Computed values

When HfTi3Pd2 (P4mm) is calculated with DFT (LDA), the density of electronic states g(E) within roughly 0.2 eV on either side of the Fermi level is 0.644 states/eV per atom.
When MnFePt (Imm2) is calculated with DFT-r2SCAN (remark: not the ground state), the density of electronic states g(E) within roughly 0.2 eV on either side of the Fermi level is 0.549 states/eV per atom, the average electron speed at the Fermi level is 4.801 10⁵ m/s, the spin polarization P close to the Fermi level is -50.99 % and the maximum atom-resolved spin moment is 3.684 μ_B.
When Hg₃Te₅Zn₂ (I-4m2) (uniaxial strain ∥ [001]: +2.4%) is calculated with PET-OMAD-S+D3(BJ) (machine-learned potential), the wavenumber of the lowest-lying optical phonon at the Brillouin zone centre (negative if imaginary) is 12.67 1/cm.
We ran LAK on As₄GaNSb₄ (I-4) (in the unit cell of In₄GaNAs₄) and found that its density of electronic states g(E) within roughly 0.2 eV on either side of the Fermi level is 0.354 states/eV per atom.